According to r2SCAN, Sn diffusing by the vacancy mechanism in Mo<sub>3</sub>Al (space group #223) (replacing molybdenum, with a molybdenum-site vacancy as its partner) has a Bader charge on Sn in the most stable configuration of -0.42 e, a magnetic moment of the tin atom in the minimum-energy configuration of 0 μB, a relaxation volume Ω<sub>rel</sub> of the lowest-energy state of 0.9 Å³, a nearest tin-aluminum separation in the lowest-energy state of 2.73 Å and a nearest tin-molybdenum separation in the lowest-energy state of 2.84 Å.
At the r2SCAN level, Sn on Ta's site in TiTaN2 (space group I41/amd) (an ordered alloy) shows a QTAIM atomic charge q(Sn) of 2.19 e, a magnetic moment on the Sn atom of 0 μB, a defect relaxation volume of 5.1 Å³ and a shortest tin-nitrogen distance of 2.15 Å.